{"compound": "VNbO4", "space_group": "P-42_1m", "method": "DFT (PBEsol)", "atomic volume [Å^3/atom]": 10.8}
{"compound": "TiGeSi", "space_group": "F222", "method": "MACE-MPA-0 (machine-learned potential)", "atomic volume [Å^3/atom]": 15.1}